optB88-vdW predicts that Cr3WSb8 [P422] has a density of states within about 0.4 eV of the Fermi energy of 0.614 states/eV per atom, an electron spin polarization in an energy window around E_F of 16.05 % and a max. atomic spin moment m_s of 3.429 μB.